Relaxed structures from a DFT study of an adlayer of CO on Al/Cu-terminated θ-CuAl2(101)

They can include metastable forms and reference structures, such as a clean host or a free molecule. Learned potentials proposed many of the starting structures, and made any amorphous part.

A slab (Al48CCu24O), relaxed in rev-vdW-DF2 with the first 30 atoms held:
74
Lattice="12.0884 0 0 -3.0221 11.6434 0 0 0 25" pbc="T T F"
Al 3.979 2.763 6
Al 10.023 2.763 6
Al 0.957 6.644 6
Al 7.001 6.644 6
Al -2.065 10.525 6
Al 3.979 10.525 6
Cu 0 1.254 6.348
Cu 6.044 1.254 6.348
Cu 3.022 5.135 6.348
Cu 9.066 5.135 6.348
Cu 0 9.016 6.348
Cu 6.044 9.016 6.348
Al 0.957 3.626 6.696
Al 7.001 3.626 6.696
Al 3.979 7.507 6.696
Al 10.023 7.507 6.696
Al 0.957 11.388 6.696
Al 7.001 11.388 6.696
Al 2.065 1.235 7.896
Al 8.11 1.235 7.896
Al -0.957 5.116 7.896
Al 5.088 5.116 7.896
Al 2.065 8.997 7.896
Al 8.11 8.997 7.896
Cu 3.022 3.607 8.244
Cu 9.066 3.607 8.244
Cu 0 7.488 8.244
Cu 6.044 7.488 8.244
Cu 3.022 11.369 8.244
Cu 9.066 11.369 8.244
Al 5.07 2.085 8.593
Al 11.114 2.095 8.581
Al 2.046 5.957 8.589
Al 8.107 5.969 8.596
Al -0.989 9.837 8.591
Al 5.055 9.836 8.583
Al 6.981 11.359 9.686
Al 0.966 3.57 9.754
Al 7.011 3.566 9.752
Al 3.984 7.446 9.755
Al 10.033 7.448 9.803
Al 0.969 11.328 9.752
Cu 3.006 2.043 10.142
Cu 9.049 2.051 10.15
Cu -0.011 5.921 10.143
Cu 6.029 5.928 10.14
Cu 3.008 9.804 10.146
Cu 9.041 9.79 10.178
Al 0.953 0.498 10.506
Al 6.994 0.503 10.502
Al 3.981 4.38 10.504
Al 10.061 4.357 10.48
Al 0.981 8.242 10.506
Al 7.009 8.263 10.506
Al 8.083 5.841 11.584
Al -0.952 9.781 11.586
Al 5.037 2.005 11.655
Al 11.079 1.982 11.658
Al 2.019 5.876 11.652
Al 5.048 9.766 11.655
Cu 3.054 0.429 12.027
Cu 9.027 0.465 12.035
Cu 0.037 4.279 12.036
Cu 6.059 4.319 12.026
Cu 3.048 8.19 12.032
Cu 9.096 8.203 12.15
Al 7.725 10.462 12.207
Al 1.669 2.502 12.345
Al -1.347 6.318 12.334
Al 4.684 6.403 12.339
Al 1.683 10.292 12.343
Al 7.69 2.541 12.352
C 8.649 8.465 13.933
O 8.433 8.457 15.065

A slab (Al48CCu24O), relaxed in rev-vdW-DF2 with the first 30 atoms held:
74
Lattice="12.0884 0 0 -3.0221 11.6434 0 0 0 25" pbc="T T F"
Al 3.979 2.763 6
Al 10.023 2.763 6
Al 0.957 6.644 6
Al 7.001 6.644 6
Al -2.065 10.525 6
Al 3.979 10.525 6
Cu 0 1.254 6.348
Cu 6.044 1.254 6.348
Cu 3.022 5.135 6.348
Cu 9.066 5.135 6.348
Cu 0 9.016 6.348
Cu 6.044 9.016 6.348
Al 0.957 3.626 6.696
Al 7.001 3.626 6.696
Al 3.979 7.507 6.696
Al 10.023 7.507 6.696
Al 0.957 11.388 6.696
Al 7.001 11.388 6.696
Al 2.065 1.235 7.896
Al 8.11 1.235 7.896
Al -0.957 5.116 7.896
Al 5.088 5.116 7.896
Al 2.065 8.997 7.896
Al 8.11 8.997 7.896
Cu 3.022 3.607 8.244
Cu 9.066 3.607 8.244
Cu 0 7.488 8.244
Cu 6.044 7.488 8.244
Cu 3.022 11.369 8.244
Cu 9.066 11.369 8.244
Al 5.055 2.074 8.582
Al 11.1 2.075 8.59
Al 2.048 5.967 8.593
Al 8.092 5.976 8.581
Al -0.976 9.838 8.589
Al 5.086 9.851 8.597
Al 6.981 3.597 9.686
Al 0.97 3.566 9.752
Al 3.989 7.447 9.753
Al 10.033 7.451 9.754
Al 0.963 11.327 9.755
Al 7.012 11.33 9.804
Cu 3.009 2.042 10.146
Cu -0.015 5.924 10.142
Cu 6.027 5.932 10.15
Cu 3.007 9.809 10.14
Cu 9.056 9.802 10.143
Cu 9.042 2.028 10.178
Al 0.982 0.479 10.506
Al 7.01 0.5 10.507
Al 3.972 4.384 10.502
Al 10.02 4.379 10.506
Al 7.039 8.238 10.48
Al 0.96 8.261 10.504
Al 11.138 2.02 11.583
Al 5.061 9.723 11.586
Al 5.048 2.003 11.654
Al 2.015 5.886 11.656
Al 8.057 5.864 11.658
Al -1.002 9.757 11.652
Cu 3.049 0.427 12.032
Cu 0.033 4.311 12.027
Cu 6.006 4.346 12.035
Cu 3.037 8.2 12.027
Cu 9.103 8.16 12.036
Cu 9.099 0.441 12.151
Al 7.722 2.696 12.207
Al 1.684 2.529 12.343
Al -1.353 6.383 12.345
Al 7.717 10.196 12.335
Al 1.662 10.284 12.339
Al 4.668 6.422 12.352
C 8.688 0.722 13.939
O 8.5 0.732 15.076

A slab (Al48CCu24O), relaxed in rev-vdW-DF2 with the first 30 atoms held:
74
Lattice="12.0884 0 0 -3.0221 11.6434 0 0 0 25" pbc="T T F"
Al 3.979 2.763 6
Al 10.023 2.763 6
Al 0.957 6.644 6
Al 7.001 6.644 6
Al -2.065 10.525 6
Al 3.979 10.525 6
Cu 0 1.254 6.348
Cu 6.044 1.254 6.348
Cu 3.022 5.135 6.348
Cu 9.066 5.135 6.348
Cu 0 9.016 6.348
Cu 6.044 9.016 6.348
Al 0.957 3.626 6.696
Al 7.001 3.626 6.696
Al 3.979 7.507 6.696
Al 10.023 7.507 6.696
Al 0.957 11.388 6.696
Al 7.001 11.388 6.696
Al 2.065 1.235 7.896
Al 8.11 1.235 7.896
Al -0.957 5.116 7.896
Al 5.088 5.116 7.896
Al 2.065 8.997 7.896
Al 8.11 8.997 7.896
Cu 3.022 3.607 8.244
Cu 9.066 3.607 8.244
Cu 0 7.488 8.244
Cu 6.044 7.488 8.244
Cu 3.022 11.369 8.244
Cu 9.066 11.369 8.244
Al 5.054 2.073 8.583
Al 11.099 2.075 8.591
Al 2.048 5.966 8.593
Al 8.092 5.976 8.581
Al -0.976 9.838 8.589
Al 5.084 9.85 8.595
Al 6.981 3.597 9.685
Al 0.969 3.566 9.753
Al 3.988 7.447 9.752
Al 10.032 7.451 9.754
Al 0.962 11.327 9.755
Al 7.01 11.329 9.802
Cu 3.008 2.042 10.147
Cu -0.016 5.924 10.142
Cu 6.027 5.932 10.15
Cu 3.006 9.809 10.14
Cu 9.055 9.803 10.143
Cu 9.041 2.027 10.178
Al 0.98 0.48 10.507
Al 7.008 0.501 10.505
Al 3.972 4.384 10.502
Al 10.02 4.378 10.506
Al 7.04 8.238 10.48
Al 0.959 8.261 10.505
Al 11.135 2.018 11.589
Al 5.061 9.72 11.582
Al 5.048 2.004 11.655
Al 2.014 5.886 11.655
Al 8.057 5.864 11.658
Al -1.003 9.757 11.652
Cu 3.048 0.428 12.032
Cu 0.031 4.31 12.027
Cu 6.005 4.346 12.035
Cu 3.036 8.2 12.026
Cu 9.103 8.161 12.037
Cu 9.094 0.439 12.149
Al 7.728 2.703 12.207
Al 1.683 2.529 12.343
Al -1.353 6.384 12.345
Al 7.72 10.201 12.334
Al 1.661 10.284 12.339
Al 4.667 6.422 12.352
C 8.617 0.684 13.926
O 8.378 0.659 15.054

A slab (Al48CCu24O), relaxed in rev-vdW-DF2 with the first 30 atoms held:
74
Lattice="12.0884 0 0 -3.0221 11.6434 0 0 0 25" pbc="T T F"
Al 3.979 2.763 6
Al 10.023 2.763 6
Al 0.957 6.644 6
Al 7.001 6.644 6
Al -2.065 10.525 6
Al 3.979 10.525 6
Cu 0 1.254 6.348
Cu 6.044 1.254 6.348
Cu 3.022 5.135 6.348
Cu 9.066 5.135 6.348
Cu 0 9.016 6.348
Cu 6.044 9.016 6.348
Al 0.957 3.626 6.696
Al 7.001 3.626 6.696
Al 3.979 7.507 6.696
Al 10.023 7.507 6.696
Al 0.957 11.388 6.696
Al 7.001 11.388 6.696
Al 2.065 1.235 7.896
Al 8.11 1.235 7.896
Al -0.957 5.116 7.896
Al 5.088 5.116 7.896
Al 2.065 8.997 7.896
Al 8.11 8.997 7.896
Cu 3.022 3.607 8.244
Cu 9.066 3.607 8.244
Cu 0 7.488 8.244
Cu 6.044 7.488 8.244
Cu 3.022 11.369 8.244
Cu 9.066 11.369 8.244
Al 5.058 2.083 8.6
Al 11.102 2.082 8.579
Al 2.067 5.983 8.582
Al 8.084 5.964 8.583
Al -0.969 9.826 8.576
Al 5.082 9.848 8.613
Al 0.945 3.571 9.736
Al 10.029 7.427 9.734
Al 7.01 3.569 9.758
Al 3.998 7.461 9.764
Al 0.97 11.337 9.755
Al 7.039 11.332 9.798
Cu 9.048 2.05 10.148
Cu 0.007 5.921 10.138
Cu 6.036 5.929 10.145
Cu 2.983 2.058 10.179
Cu 3.019 9.822 10.168
Cu 9.062 9.793 10.152
Al 1.024 0.443 10.39
Al 7.025 0.478 10.53
Al 3.993 4.39 10.507
Al 10.025 4.423 10.49
Al 1.051 8.207 10.478
Al 6.995 8.293 10.531
Al 5.032 1.975 11.635
Al 8.063 5.903 11.65
Al -0.962 9.608 11.606
Al 11.09 2.057 11.678
Al 2.043 5.87 11.682
Al 5.116 9.786 11.702
Cu 9.141 0.433 12.03
Cu 6.075 4.297 12.024
Cu 0.006 4.353 12.03
Cu 9.065 8.218 12.029
Cu 2.953 0.372 12.056
Cu 3.078 8.199 12.051
Al 1.683 2.628 12.35
Al -1.359 6.444 12.339
Al 4.729 6.42 12.337
Al 1.644 10.265 12.339
Al 7.684 2.477 12.368
C 0.829 0.78 12.495
Al 8.016 10.53 12.48
O -2.805 11.616 13.34

A slab (Al48CCu24O), relaxed in rev-vdW-DF2 with the first 30 atoms held:
74
Lattice="12.0884 0 0 -3.0221 11.6434 0 0 0 25" pbc="T T F"
Al 3.979 2.763 6
Al 10.023 2.763 6
Al 0.957 6.644 6
Al 7.001 6.644 6
Al -2.065 10.525 6
Al 3.979 10.525 6
Cu 0 1.254 6.348
Cu 6.044 1.254 6.348
Cu 3.022 5.135 6.348
Cu 9.066 5.135 6.348
Cu 0 9.016 6.348
Cu 6.044 9.016 6.348
Al 0.957 3.626 6.696
Al 7.001 3.626 6.696
Al 3.979 7.507 6.696
Al 10.023 7.507 6.696
Al 0.957 11.388 6.696
Al 7.001 11.388 6.696
Al 2.065 1.235 7.896
Al 8.11 1.235 7.896
Al -0.957 5.116 7.896
Al 5.088 5.116 7.896
Al 2.065 8.997 7.896
Al 8.11 8.997 7.896
Cu 3.022 3.607 8.244
Cu 9.066 3.607 8.244
Cu 0 7.488 8.244
Cu 6.044 7.488 8.244
Cu 3.022 11.369 8.244
Cu 9.066 11.369 8.244
Al 5.07 2.092 8.576
Al 11.128 2.102 8.588
Al 8.097 5.939 8.581
Al 2.045 5.971 8.605
Al 5.071 9.847 8.588
Al -0.965 9.861 8.589
Al 7.017 3.535 9.739
Al 0.948 3.593 9.763
Al 4.009 7.431 9.78
Al 10.036 7.472 9.75
Al 0.985 11.337 9.757
Al 7.002 11.33 9.761
Cu 3.006 2.06 10.149
Cu 6.059 5.884 10.149
Cu 9.062 9.855 10.15
Cu 9.069 2.037 10.158
Cu -0.048 5.952 10.191
Cu 3.044 9.793 10.157
Al 7.153 8.177 10.3
Al 0.976 0.53 10.498
Al 7.044 0.475 10.507
Al 3.963 4.408 10.533
Al 9.983 4.377 10.508
Al 0.995 8.249 10.537
Al 5.056 1.975 11.613
Al -0.983 9.777 11.641
Al 11.093 1.984 11.674
Al 2.054 5.891 11.7
Al 5.092 9.707 11.818
Cu 3.053 0.435 12.022
Cu 9.087 0.414 12.042
Cu 6.032 4.268 12.004
Cu 9.097 8.267 12.034
Cu -0.028 4.328 12.053
Cu 3.105 8.186 12.05
Al 7.762 6.054 12.188
Al 7.709 2.512 12.34
Al 1.663 2.556 12.332
C 6.894 8.467 12.309
Al -1.521 6.354 12.363
Al 4.911 6.582 12.442
Al 1.665 10.265 12.362
Al 7.737 10.355 12.416
O 6.534 7.337 13.122

A slab (Al48C6Cu24O6), relaxed in rev-vdW-DF2 with the first 30 atoms held:
84
Lattice="12.0884 0 0 -3.0221 11.6434 0 0 0 25" pbc="T T F"
Al 3.979 2.763 6
Al 10.023 2.763 6
Al 0.957 6.644 6
Al 7.001 6.644 6
Al -2.065 10.525 6
Al 3.979 10.525 6
Cu 0 1.254 6.348
Cu 6.044 1.254 6.348
Cu 3.022 5.135 6.348
Cu 9.066 5.135 6.348
Cu 0 9.016 6.348
Cu 6.044 9.016 6.348
Al 0.957 3.626 6.696
Al 7.001 3.626 6.696
Al 3.979 7.507 6.696
Al 10.023 7.507 6.696
Al 0.957 11.388 6.696
Al 7.001 11.388 6.696
Al 2.065 1.235 7.896
Al 8.11 1.235 7.896
Al -0.957 5.116 7.896
Al 5.088 5.116 7.896
Al 2.065 8.997 7.896
Al 8.11 8.997 7.896
Cu 3.022 3.607 8.244
Cu 9.066 3.607 8.244
Cu 0 7.488 8.244
Cu 6.044 7.488 8.244
Cu 3.022 11.369 8.244
Cu 9.066 11.369 8.244
Al 5.03 2.071 8.558
Al 11.136 2.135 8.582
Al 2.07 6.016 8.582
Al 8.053 5.952 8.558
Al -1.014 9.833 8.558
Al 5.092 9.897 8.582
Al 6.972 3.576 9.663
Al 9.994 7.457 9.663
Al 0.928 11.338 9.663
Al 0.996 3.605 9.84
Al 4.018 7.486 9.84
Al 7.04 11.367 9.84
Cu 2.987 2.029 10.163
Cu 9.046 2.074 10.185
Cu 6.009 5.91 10.163
Cu -0.021 5.955 10.185
Cu 3.002 9.836 10.185
Cu 9.031 9.791 10.163
Al 1.052 0.407 10.372
Al 4.073 4.289 10.372
Al 7.095 8.17 10.372
Al 7.042 0.507 10.484
Al 10.064 4.388 10.484
Al 0.998 8.269 10.484
Al 11.237 2.092 11.56
Al 2.17 5.974 11.562
Al 5.192 9.855 11.562
Al 4.972 1.785 11.662
Al 7.994 5.666 11.662
Al -1.072 9.547 11.662
Cu 2.837 0.385 12.079
Cu 9.13 0.551 12.104
Cu 5.859 4.266 12.079
Cu 0.063 4.432 12.104
Cu 8.881 8.147 12.079
Cu 3.085 8.313 12.104
Al 7.564 2.593 12.223
Al -1.502 6.474 12.223
Al 1.52 10.355 12.223
C 0.723 0.873 12.435
Al 1.931 2.683 12.43
C 3.745 4.755 12.435
Al 4.953 6.564 12.43
C 6.767 8.636 12.436
Al 7.975 10.445 12.43
O 3.118 3.856 13.242
O 6.141 7.737 13.242
O -2.926 11.618 13.242
C 9.133 0.729 13.932
C 0.058 4.599 13.933
C 3.082 8.483 13.933
O 9.155 0.802 15.083
O 0.072 4.663 15.084
O 3.099 8.55 15.084

A slab (Al48C6Cu24O6), relaxed in rev-vdW-DF2 with the first 30 atoms held:
84
Lattice="12.0884 0 0 -3.0221 11.6434 0 0 0 25" pbc="T T F"
Al 3.979 2.763 6
Al 10.023 2.763 6
Al 0.957 6.644 6
Al 7.001 6.644 6
Al -2.065 10.525 6
Al 3.979 10.525 6
Cu 0 1.254 6.348
Cu 6.044 1.254 6.348
Cu 3.022 5.135 6.348
Cu 9.066 5.135 6.348
Cu 0 9.016 6.348
Cu 6.044 9.016 6.348
Al 0.957 3.626 6.696
Al 7.001 3.626 6.696
Al 3.979 7.507 6.696
Al 10.023 7.507 6.696
Al 0.957 11.388 6.696
Al 7.001 11.388 6.696
Al 2.065 1.235 7.896
Al 8.11 1.235 7.896
Al -0.957 5.116 7.896
Al 5.088 5.116 7.896
Al 2.065 8.997 7.896
Al 8.11 8.997 7.896
Cu 3.022 3.607 8.244
Cu 9.066 3.607 8.244
Cu 0 7.488 8.244
Cu 6.044 7.488 8.244
Cu 3.022 11.369 8.244
Cu 9.066 11.369 8.244
Al 5.03 2.071 8.558
Al 11.136 2.135 8.583
Al 2.07 6.016 8.582
Al 8.053 5.952 8.558
Al -1.014 9.833 8.558
Al 5.092 9.897 8.582
Al 6.972 3.576 9.663
Al 9.994 7.458 9.663
Al 0.927 11.338 9.664
Al 0.996 3.605 9.84
Al 4.018 7.486 9.84
Al 7.04 11.367 9.84
Cu 2.987 2.029 10.163
Cu 9.046 2.074 10.185
Cu 6.009 5.91 10.163
Cu -0.021 5.955 10.184
Cu 3.001 9.836 10.186
Cu 9.031 9.792 10.163
Al 1.05 0.408 10.372
Al 4.074 4.287 10.372
Al 7.095 8.17 10.372
Al 7.042 0.507 10.484
Al 10.065 4.388 10.484
Al 0.997 8.269 10.484
Al 11.236 2.093 11.565
Al 2.17 5.973 11.557
Al 5.191 9.854 11.561
Al 4.972 1.785 11.663
Al 7.994 5.666 11.662
Al -1.072 9.548 11.663
Cu 2.837 0.385 12.079
Cu 9.129 0.551 12.104
Cu 5.859 4.266 12.079
Cu 0.063 4.432 12.104
Cu 8.881 8.147 12.079
Cu 3.083 8.313 12.104
Al 7.564 2.594 12.223
Al -1.503 6.474 12.223
Al 1.52 10.356 12.224
C 0.723 0.873 12.436
Al 1.93 2.683 12.43
C 3.745 4.755 12.435
Al 4.953 6.564 12.43
C 6.767 8.636 12.435
Al 7.975 10.446 12.43
O 3.118 3.857 13.241
O 6.14 7.738 13.242
O -2.926 11.618 13.243
C 9.115 0.707 13.933
C 0.079 4.625 13.93
C 3.067 8.462 13.934
O 9.121 0.762 15.085
O 0.111 4.71 15.08
O 3.07 8.513 15.086

A slab (Al48C6Cu24O6), relaxed in rev-vdW-DF2 with the first 30 atoms held:
84
Lattice="12.0884 0 0 -3.0221 11.6434 0 0 0 25" pbc="T T F"
Al 3.979 2.763 6
Al 10.023 2.763 6
Al 0.957 6.644 6
Al 7.001 6.644 6
Al -2.065 10.525 6
Al 3.979 10.525 6
Cu 0 1.254 6.348
Cu 6.044 1.254 6.348
Cu 3.022 5.135 6.348
Cu 9.066 5.135 6.348
Cu 0 9.016 6.348
Cu 6.044 9.016 6.348
Al 0.957 3.626 6.696
Al 7.001 3.626 6.696
Al 3.979 7.507 6.696
Al 10.023 7.507 6.696
Al 0.957 11.388 6.696
Al 7.001 11.388 6.696
Al 2.065 1.235 7.896
Al 8.11 1.235 7.896
Al -0.957 5.116 7.896
Al 5.088 5.116 7.896
Al 2.065 8.997 7.896
Al 8.11 8.997 7.896
Cu 3.022 3.607 8.244
Cu 9.066 3.607 8.244
Cu 0 7.488 8.244
Cu 6.044 7.488 8.244
Cu 3.022 11.369 8.244
Cu 9.066 11.369 8.244
Al 8.097 5.974 8.548
Al 5.03 2.074 8.555
Al 11.115 2.123 8.57
Al 2.086 6.018 8.599
Al -0.954 9.834 8.596
Al 5.091 9.881 8.579
Al 6.969 3.575 9.698
Al 10.036 7.431 9.709
Al 0.991 3.584 9.783
Al 3.996 7.504 9.827
Al 0.961 11.373 9.752
Al 7.036 11.353 9.829
Cu 0.019 5.941 10.125
Cu 6.036 5.968 10.114
Cu 9.068 9.781 10.143
Cu 3 2.036 10.189
Cu 9.023 2.07 10.207
Cu 2.994 9.85 10.199
Al 4.088 4.334 10.319
Al 0.998 0.453 10.363
Al 7.106 8.206 10.387
Al 6.927 0.578 10.54
Al 10.1 4.387 10.489
Al 1.015 8.237 10.528
Al 11.209 2.123 11.64
Al 8.088 5.752 11.599
Al 5.156 9.868 11.558
Al -0.985 9.543 11.687
Al 2.115 5.846 11.837
Cu 2.751 0.318 12.05
Cu 0.085 4.413 12.028
Cu 5.99 4.416 11.967
Cu 9.002 8.11 12.015
Cu 9.222 0.514 12.059
Cu 3.057 8.243 12.078
Al 4.526 2.272 12.187
Al 7.486 2.539 12.329
C 0.724 0.826 12.44
C 3.854 4.693 12.372
Al -1.361 6.412 12.351
Al 4.957 6.608 12.433
C 6.743 8.666 12.45
Al 8.005 10.374 12.423
Al 1.748 10.569 12.353
C 6.122 1.099 12.544
Al 1.754 2.716 12.498
O 3.409 3.499 13.149
O -2.952 11.59 13.242
O 2.997 11.58 13.235
O 6.158 7.752 13.262
C 9.012 0.497 13.889
C 2.851 8.547 13.879
O 8.909 0.402 15.031
O 2.794 8.6 15.031

A slab (Al48C6Cu24O6), relaxed in rev-vdW-DF2 with the first 30 atoms held:
84
Lattice="12.0884 0 0 -3.0221 11.6434 0 0 0 25" pbc="T T F"
Al 3.979 2.763 6
Al 10.023 2.763 6
Al 0.957 6.644 6
Al 7.001 6.644 6
Al -2.065 10.525 6
Al 3.979 10.525 6
Cu 0 1.254 6.348
Cu 6.044 1.254 6.348
Cu 3.022 5.135 6.348
Cu 9.066 5.135 6.348
Cu 0 9.016 6.348
Cu 6.044 9.016 6.348
Al 0.957 3.626 6.696
Al 7.001 3.626 6.696
Al 3.979 7.507 6.696
Al 10.023 7.507 6.696
Al 0.957 11.388 6.696
Al 7.001 11.388 6.696
Al 2.065 1.235 7.896
Al 8.11 1.235 7.896
Al -0.957 5.116 7.896
Al 5.088 5.116 7.896
Al 2.065 8.997 7.896
Al 8.11 8.997 7.896
Cu 3.022 3.607 8.244
Cu 9.066 3.607 8.244
Cu 0 7.488 8.244
Cu 6.044 7.488 8.244
Cu 3.022 11.369 8.244
Cu 9.066 11.369 8.244
Al 5.092 2.097 8.567
Al 11.132 2.087 8.586
Al 2.063 5.999 8.569
Al 8.108 5.978 8.58
Al -0.992 9.834 8.563
Al 5.07 9.881 8.586
Al 7.05 3.56 9.746
Al 0.949 11.328 9.744
Al 1.003 3.593 9.775
Al 4.011 7.451 9.778
Al 10.039 7.47 9.796
Al 7.026 11.329 9.78
Cu 3.035 2.069 10.139
Cu 9.089 2.041 10.196
Cu 6.03 5.918 10.154
Cu 0.001 5.968 10.184
Cu 2.978 9.844 10.181
Cu 9.045 9.798 10.173
Al 1.13 0.408 10.32
Al 4.095 4.32 10.407
Al 10.149 4.309 10.378
Al 6.972 8.297 10.361
Al 7.085 0.525 10.484
Al 0.871 8.338 10.533
Al 8.079 5.801 11.642
Al 5.119 1.876 11.662
Al 2.091 5.959 11.667
Al 5.066 9.855 11.735
Al 11.261 1.907 11.847
Cu 3.023 0.499 12.009
Cu -0.024 4.279 11.981
Cu 6.015 4.269 12.027
Cu 8.8 8.134 11.99
Cu 3.104 8.245 11.963
Cu 9.171 0.5 12.098
Al -1.464 9.987 12.192
C 0.889 0.724 12.373
Al -1.336 6.558 12.413
Al 1.884 2.706 12.469
Al 7.983 2.844 12.463
C 3.746 4.725 12.467
C 9.881 4.72 12.454
Al 4.868 6.54 12.474
C 6.721 8.59 12.455
Al 1.471 10.219 12.463
Al 7.821 10.432 12.496
C 0.115 8.745 12.562
O -2.606 11.204 13.159
O 3.144 3.83 13.274
O 9.311 3.831 13.285
O -0.115 7.598 13.255
O 6.117 7.672 13.251
C 8.129 0.988 13.653
O 7.707 0.638 14.688

A slab (Al48C12Cu24O12), relaxed in rev-vdW-DF2 with the first 30 atoms held:
96
Lattice="12.0884 0 0 -3.0221 11.6434 0 0 0 25" pbc="T T F"
Al 3.979 2.763 6
Al 10.023 2.763 6
Al 0.957 6.644 6
Al 7.001 6.644 6
Al -2.065 10.525 6
Al 3.979 10.525 6
Cu 0 1.254 6.348
Cu 6.044 1.254 6.348
Cu 3.022 5.135 6.348
Cu 9.066 5.135 6.348
Cu 0 9.016 6.348
Cu 6.044 9.016 6.348
Al 0.957 3.626 6.696
Al 7.001 3.626 6.696
Al 3.979 7.507 6.696
Al 10.023 7.507 6.696
Al 0.957 11.388 6.696
Al 7.001 11.388 6.696
Al 2.065 1.235 7.896
Al 8.11 1.235 7.896
Al -0.957 5.116 7.896
Al 5.088 5.116 7.896
Al 2.065 8.997 7.896
Al 8.11 8.997 7.896
Cu 3.022 3.607 8.244
Cu 9.066 3.607 8.244
Cu 0 7.488 8.244
Cu 6.044 7.488 8.244
Cu 3.022 11.369 8.244
Cu 9.066 11.369 8.244
Al 8.105 5.982 8.518
Al 5.072 2.102 8.562
Al 11.149 2.092 8.584
Al 2.055 6.024 8.572
Al -0.996 9.827 8.596
Al 5.023 9.873 8.572
Al 7.026 3.547 9.736
Al 7.016 11.299 9.741
Al 0.926 11.391 9.704
Al 0.983 3.618 9.817
Al 3.987 7.479 9.778
Al 10.024 7.462 9.77
Cu 2.995 2.117 10.134
Cu 6.035 5.894 10.135
Cu 9.077 2.02 10.159
Cu 0.03 5.961 10.188
Cu 9.001 9.743 10.197
Cu 2.911 9.884 10.237
Al 1.12 0.375 10.287
Al 10.28 4.208 10.371
Al 4.05 4.455 10.416
Al 6.998 8.227 10.373
Al 7.051 0.562 10.487
Al 0.828 8.373 10.653
Al 8.234 5.822 11.347
Al 5.081 9.857 11.583
C 1.781 11.343 11.601
Al 11.22 1.841 11.725
O 5.729 0.856 11.774
Al 1.944 6.067 11.77
Cu 2.93 0.454 12.025
Cu 9.123 0.474 12.049
Al 4.676 2.381 12.045
Cu 6.334 4.269 12.017
Cu 3.137 8.222 11.98
Cu 8.729 8.148 12.148
Al -1.56 10.01 12.144
Cu -0.004 4.255 12.166
Al -1.226 6.57 12.274
C 0.828 0.71 12.351
Al 1.841 2.611 12.371
Al 8.28 2.861 12.421
C 9.88 4.834 12.362
C 3.392 4.879 12.394
Al 4.824 6.396 12.393
C 6.563 8.595 12.417
C -0.009 8.852 12.534
Al 7.723 10.436 12.503
O 3.255 3.626 13.088
Al 1.427 10.091 13.082
O -2.69 11.207 13.142
O 5.975 7.632 13.165
O 9.393 3.977 13.304
O -0.255 7.658 13.279
C 8.052 1.119 13.593
C 6.22 4.534 13.845
C 3.044 8.963 13.82
C 0.407 4.578 13.969
C 9.025 7.807 13.96
C 0.633 11.4 14.411
O 7.541 0.695 14.561
O 3.587 8.764 14.846
O 6.273 4.54 14.998
O 0.666 4.675 15.083
O 8.98 7.573 15.082
O 3.269 0.276 15.37

A slab (Al48C12Cu24O12), relaxed in rev-vdW-DF2 with the first 30 atoms held:
96
Lattice="12.0884 0 0 -3.0221 11.6434 0 0 0 25" pbc="T T F"
Al 3.979 2.763 6
Al 10.023 2.763 6
Al 0.957 6.644 6
Al 7.001 6.644 6
Al -2.065 10.525 6
Al 3.979 10.525 6
Cu 0 1.254 6.348
Cu 6.044 1.254 6.348
Cu 3.022 5.135 6.348
Cu 9.066 5.135 6.348
Cu 0 9.016 6.348
Cu 6.044 9.016 6.348
Al 0.957 3.626 6.696
Al 7.001 3.626 6.696
Al 3.979 7.507 6.696
Al 10.023 7.507 6.696
Al 0.957 11.388 6.696
Al 7.001 11.388 6.696
Al 2.065 1.235 7.896
Al 8.11 1.235 7.896
Al -0.957 5.116 7.896
Al 5.088 5.116 7.896
Al 2.065 8.997 7.896
Al 8.11 8.997 7.896
Cu 3.022 3.607 8.244
Cu 9.066 3.607 8.244
Cu 0 7.488 8.244
Cu 6.044 7.488 8.244
Cu 3.022 11.369 8.244
Cu 9.066 11.369 8.244
Al 8.067 5.965 8.534
Al 5.083 2.123 8.562
Al 11.154 2.094 8.583
Al 2.039 6.021 8.557
Al -0.976 9.832 8.573
Al 5.042 9.868 8.568
Al 0.956 11.395 9.681
Al 7.029 3.548 9.767
Al 0.947 3.629 9.833
Al 10.017 7.44 9.758
Al 3.973 7.494 9.774
Al 7.054 11.292 9.761
Cu 2.979 2.145 10.136
Cu 9.116 2.017 10.181
Cu 5.955 5.871 10.168
Cu 0.023 5.972 10.222
Cu 9.043 9.755 10.154
Cu 2.96 9.873 10.206
Al 1.187 0.297 10.307
Al 7.003 8.228 10.338
Al 7.222 0.442 10.448
Al 10.21 4.273 10.382
Al 3.733 4.679 10.53
Al 0.883 8.385 10.52
Al 8.166 5.839 11.446
Al 4.951 2.311 11.51
C 1.869 11.275 11.545
Al 5.211 9.826 11.637
O 5.871 0.749 11.706
Al 11.302 1.819 11.711
Cu 3.015 0.429 12.01
Cu 6.274 4.278 12.039
Cu 3.208 8.3 11.996
Cu 9.242 0.441 12.087
Cu -0.109 4.259 12.126
Cu 8.725 8.158 12.056
Al 1.582 6.37 12.228
Al -1.541 9.787 12.22
C 0.944 0.71 12.347
Al 1.919 2.635 12.38
Al 8.256 2.835 12.417
C 9.857 4.846 12.401
Al -1.417 6.712 12.414
C 6.666 8.502 12.417
C 0.167 8.785 12.442
Al 4.758 6.404 12.469
C 3.118 5.074 12.557
Al 7.832 10.387 12.762
O 0.147 7.416 13.112
Al 1.488 10.096 13.076
O -2.526 11.196 13.138
O 2.926 3.885 13.241
O 6.024 7.572 13.168
O 9.344 3.966 13.308
C 8.119 1.097 13.61
C 3.134 9.058 13.835
C 5.941 4.363 13.854
C 0.258 4.368 13.96
C 0.6 11.464 14.275
O 7.635 0.672 14.592
C 7.275 10.219 14.75
O 3.716 8.891 14.848
O 5.83 4.255 14.996
O 0.283 4.341 15.108
O 3.262 0.42 15.201
O 6.691 10.07 15.716
